Within r2SCAN, Ta11Fe2Se8 (space group Pnnm) is found to have a nearest neighbours (Fe–Ta) of 2.49 Å and a nearest neighbours (Ta–Se) of 2.54 Å.

γ-sodium tetrahydridoborate was studied in r2SCAN, where its nearest neighbours (B–H) equals 1.22 Å and its nearest neighbours (Na–H) equals 2.36 Å.

Within r2SCAN, Ga2PtNiTi2 (space group P-6m2) is found to have a nearest neighbours (Ni–Ga) of 2.47 Å, a nearest neighbours (Pt–Ga) of 2.47 Å and a nearest neighbours (Ti–Ti) of 2.64 Å.

Ni2CaAs2 (space group P-3m1) was studied in r2SCAN, where its nearest neighbours (Ni–As) equals 2.28 Å and its nearest neighbours (Ca–As) equals 2.97 Å.

Ca5RhPd4 (space group P4/mmm) was studied in r2SCAN, where its nearest neighbours (Ca–Rh) equals 2.97 Å and its nearest neighbours (Ca–Pd) equals 3.01 Å.

Within r2SCAN, Ru3Co (space group Pmmn) is found to have a nearest neighbours (Co–Ru) of 2.56 Å.

Within r2SCAN, CdMgGe2O6 (space group C2/c) is found to have a nearest neighbours (Ge–O) of 1.70 Å, a nearest neighbours (Mg–O) of 1.99 Å and a nearest neighbours (Cd–O) of 2.24 Å.

TiSc3Li3Te8 (space group R-3m) was studied in r²SCAN+rVV10, where its nearest neighbours (Ti–Te) equals 2.83 Å, its nearest neighbours (Sc–Te) equals 2.91 Å and its nearest neighbours (Li–Te) equals 2.94 Å.

PuBiNa2Se4 (space group P2/m) was studied in r²SCAN+rVV10, where its nearest neighbours (Pu–Se) equals 2.93 Å, its nearest neighbours (Bi–Se) equals 2.94 Å and its nearest neighbours (Na–Se) equals 3.01 Å.

MgGeP (space group P-3m1) was studied in r2SCAN, where its nearest neighbours (Ge–P) equals 2.33 Å and its nearest neighbours (Mg–P) equals 2.50 Å.

AgRh5Y2B2 (space group P4/mbm) was studied in r2SCAN, where its nearest neighbours (Rh–B) equals 2.21 Å, its nearest neighbours (Y–B) equals 2.71 Å and its nearest neighbours (Rh–Ag) equals 2.78 Å.

Within r2SCAN, Bi2Ti8Te (space group C2/m) is found to have a nearest neighbours (Ti–Ti) of 2.72 Å, a nearest neighbours (Ti–Te) of 2.78 Å and a nearest neighbours (Ti–Bi) of 2.87 Å.

Sn2Ga6In (space group C2/m) was studied in r2SCAN, where its nearest neighbours (Ga–Ga) equals 2.54 Å, its nearest neighbours (Ga–Sn) equals 2.78 Å and its nearest neighbours (In–Ga) equals 2.86 Å.

Within r²SCAN+U, PuTl2Rb3O6 (space group C2/m) is found to have a nearest neighbours (Pu–O) of 1.92 Å, a nearest neighbours (Tl–O) of 2.55 Å and a nearest neighbours (Rb–O) of 2.78 Å.

Mn2CaSr3O5S2 (space group I-4m2) was studied in r2SCAN, where its nearest neighbours (Mn–O) equals 1.93 Å, its nearest neighbours (Sr–O) equals 2.53 Å and its nearest neighbours (Ca–S) equals 2.70 Å.

Within r²SCAN+rVV10, Ba4Bi2O (space group I4mm) is found to have a nearest neighbours (Ba–O) of 2.65 Å and a nearest neighbours (Ba–Bi) of 3.45 Å.